Ti₂Hf₂O (space group P4/mmm), ε_[110] = +1%, uniaxial / PBEsol+U / mean density of states in a window of roughly ±0.2 eV centred on E_F 0.714 states/eV per atom / strain energy per atom 1.012 meV per atom / tension-positive uniaxial stress 2.142 GPa
PtMg₃Si₃Ge₂ (space group P6̄2m), using the Mg₃PtGa₃Ge₂ cell parameters / HISS / mean density of states in a window of roughly ±0.2 eV centred on E_F 0.246 states/eV per atom